Computed values

formula, space group, functional, universal anisotropy index
V2MoRu3 intermetallic, "P4/mmm, No. 123", r²SCAN, 0.17
nickel tin sulfide (Ni5SnS), "P4/mmm, No. 123", r²SCAN, 0.14
Ta5Mo4Co, P4/mmm, r²SCAN, 0.62
Sc8Ru2Al, Imm2, r²SCAN, 1.8
Mn2FeSi, Pmmm, r²SCAN, 1.9
Hf2Cr3Fe intermetallic, "C2/m, No. 12", r²SCAN, 0.95
barium scandium iridium oxide (Ba4ScIr3O12), "R-3m, No. 166", r²SCAN, 1.3
Fe3Al intermetallic, "I4/mmm, No. 139", r²SCAN, 4.7
Ca2Co2Ga3 intermetallic, "C2/m, No. 12", r²SCAN, 1.4
V2Mn4GeSi, P4/mmm, r²SCAN, 7.0
lanthanum tin nitride (La7Sn3N2), "Cmmm, No. 65", r²SCAN, 0.83
scandium zirconium phosphide (ScZrP), "Pnma, No. 62", r²SCAN, 0.46
VCr intermetallic, "Imma, No. 74", r²SCAN, 1.1
V4AuC2As, "P-6m2, No. 187", r²SCAN, 0.03
La2MgAg4In3 intermetallic, "P-4m2, No. 115", r²SCAN, 1.1
ScCo4Zn intermetallic, "F-43m, No. 216", r²SCAN, 0.71
Sc2MnCo3 intermetallic, "P6_3/mmc, No. 194", r²SCAN, 0.97